When CaVSeO6 [P-31c] is calculated with DFT (r2SCAN), the enthalpy of formation is -2.00 eV/atom. When Y2AgTe [Cmcm] is calculated with r²SCAN+rVV10, the ⟨V_Bader⟩(Y) is 17.6 Å^3, the ⟨V_Bader⟩(Ag) is 33.1 Å^3 and the ⟨V_Bader⟩(Te) is 39.0 Å^3.